Calculated properties

DFT (PBEsol) gives pyrochlore In$_2$Ge$_2$O$_7$ a ΔE$_f$ of -1.71 eV/atom. HSE06+BSE predicts that tetragonal CsKH$_2$I$_4$ (I422, #97) (under an applied pressure of 1.5 GPa) has an exciton binding energy (lowest direct state) of 0.694 eV, an E$_{opt}$ (first bright exciton) of 4.057 eV and an index of refraction n at a wavelength of 589 nm accounting for electron-hole attraction of 2.192. DFT (r2SCAN) predicts that D0a MoNi$_3$ has a ΔE$_f$ of -0.06 eV/atom. optB88-vdW predicts that TiNb3W2Al2 (I4mm) (remark: doubtful: it includes the strain energy of another functional's geometry) has a ΔH$_{mix}$ relative to Ti$_2$WAl (P4/mmm) and Nb$_2$WAl (P4/mmm) of -18.37 meV atom⁻¹. DFT-LDA gives WC-type MoC (+2% biaxial strain parallel to (0001)) a DOS near E$_F$ (about ±0.2 eV) of 0.218 states/eV per atom, an average band velocity magnitude at E$_F$ of 5.715 10⁵ m/s, an energy difference ΔE with respect to the unstrained lattice of 20.13 meV atom⁻¹ and a mean biaxial stress (tension positive) of 15.55 GPa. HSEsol predicts that rhombohedral Ga$_2$B$_2$P$_3$Sb (R3m, #160) has a theoretical lowest direct band-gap energy E$_{dir}$ of 1.301 eV. DFT (r2SCAN) gives tetragonal CaIr$_2$Ge$_2$ (I4/mmm, #139) (remark: without LO-TO splitting) a top zone-centre optical mode of 279 1/cm. PBEsol+D3 gives K2PbSe2O8 (R-3m) (-2.4% biaxial strain in the (11-20) plane) a V/N of 14.6 Å³ per atom. optB88-vdW predicts that rhombohedral CsLiH$_2$ (R3m, #160) has a ΔE$_f$ of -0.14 eV/atom. DFT (PBEsol) gives trigonal InAl$_2$N$_3$ (P3m1, #156) (-1% uniaxial strain parallel to [0001]) a lowest Γ-point phonon frequency excluding acoustic modes (imaginary reported as negative) of 104.7 1/cm, a directionally averaged lattice thermal conductivity κ$_L$ at 300 K of 77.18 W m-1 K-1, a lattice thermal conductivity perpendicular to the c axis at 300 K of 95.60 W m-1 K-1, a phonon thermal conductivity along the c-axis at 300 K of 40.34 W m-1 K-1 and an average κ$_L$ at 300 K (isotopically pure) of 77.62 W m-1 K-1. DFT-LDA predicts that orthorhombic P$_4$Se$_3$ (Pnma, #62) has a theoretical lowest direct band-gap energy E$_{dir}$ of 1.533 eV. DFT (r2SCAN) predicts that MoNiSi2 (P4/nmm) (remark: doubtful) has a phonon-limited in-plane resistivity ρ$_{ab}$ at 300 K of 38.89 micro-ohm cm, an e-ph resistivity at 300 K (I ∥ c) of 33.25 micro-ohm cm, an electron-phonon coupling constant λ of 0.093 and an electron mean free path (EMFP) at 300 K of 16.98 nm. DFT (PBEsol) gives Ra2MgF6 (I4/mmm) a bulk elastic modulus of 63 GPa. DFT (PBEsol) predicts that tetragonal Mg$_6$CdO$_7$ (I4/mmm, #139) has a V/N of 10.1 Å³ per atom. PET-OMat-S+D3(BJ) (machine-learned potential) gives trigonal LiI (P$\bar{3}$m1, #164) (+1% uniaxial strain parallel to [1$\bar{1}$00]) an energy difference ΔE with respect to the unstrained lattice of 0.127 meV atom⁻¹ and a uniaxial normal stress (compression negative) of 0.132 GPa. AM05 gives SnPbGeCSi8 (P1) (remark: doubtful: it includes the strain energy of another functional's geometry) a ΔE$_f$ of 0.24 eV/atom. rVV10 gives monoclinic TaPtSe$_3$Te (Cm, #8) (remark: doubtful: the average over energy may be far from the value at the Fermi level itself, and can even change the other way) a DOS near E$_F$ (about ±0.2 eV) of 0.587 states/eV per atom. r2SCAN+D3(BJ) gives rhombohedral Sc$_2$ZnHfO$_6$ (R3, #146) a m$_h$* (harmonic average over directions) of 2.119 m0. DFT (r2SCAN) predicts that monoclinic ZnHgO$_2$ (C2/c, #15) (-4.5% (001) biaxial strain, out-of-plane dimension fixed) has a lowest Γ-point phonon frequency excluding acoustic modes (imaginary reported as negative) of 41.13 1/cm, an average electronic part of the relative permittivity of 6.255 and an orientationally averaged refractive index in the long-wavelength limit of 2.501. hybrid DFT (HSE06) predicts that tetragonal LaTi$_2$InC (P4/mmm, #123) has a V/N of 20.3 Å³ per atom. PET-OMat-S (machine-learned potential) gives SnGe2 (Pnnm) (remark: doubtful: it relaxed to a cell whose proportions differ from the given one's by over 8%) a V/N of 24.5 Å³ per atom. hybrid DFT (HSE06) gives orthorhombic W$_2$MoC$_2$Si (Amm2, #38) (remark: doubtful: it includes the strain energy of another functional's geometry) a ΔE$_f$ of 0.00 eV/atom. HISS predicts that La4Mg3Ga (R-3m) (at 3 GPa) (remark: without LO-TO splitting) has a top zone-centre optical mode of 226 1/cm. hybrid DFT (HSE06) gives hexagonal NaCaLuH$_6$ (P$\bar{6}$, #174) (under an applied pressure of 2.5 GPa) a volumetric change of -4.441 %.